Simulation summary

orthorhombic As2Eu2LiNa (space group #72) was studied in r2SCAN, where its atomic volume equals 24.3 Å³/atom.

Within PBEsol, Ra2BaUO6 (space group P1) is found to have a density ρ of 7.45 g/cm^3.

orthorhombic RuSb (space group #62) (compare: mixture) was studied in BEEF-vdW, where its energy of formation ΔE_f at the BEEF-vdW level equals -0.074 eV atom⁻¹, its BEEF-vdW ensemble spread in E_form equals 0.139 eV atom⁻¹, its spread in the energy relative to the mixture of competing phases equals 54 meV per atom and its ensemble probability of stability against decomposition into its competing phases equals 13 %.

Within r2SCAN+rVV10, Tl3GaF6 (space group P21/c) is found to have a K_0 of 42 GPa.